α-cristobalite SiO2(101) with 4.9 single silanols per nm², band of the Si-O stretch of OH bonded to Si (2 modes per cell) at the reacting site after the step Hf-O-H* + InMe3 → Hf-O-InMe2* + CH4 (earlier: HfCl4 binds at O-H and loses Cl as HCl, then H2O replaces the grafted group's Cl with OH, releasing HCl (three times)), 1.6 nm² cell by rev-vdW-DF2 (remark: not checked against measurements; the product may have lower forms) -> surface-normal component of the infrared intensity per cell 99 km/mol